tetragonal CdNaAsO4 (I-4, tetragonal), at the lattice parameters of NaZnAsO4
functional: LDA
reciprocal of the direction-averaged inverse hole effective mass: 2.295 m₀

C2H18CdN2O12S2 (P-1)
functional: rVV10
remark: doubtful
reciprocal of the direction-averaged inverse hole effective mass: 4.054 m₀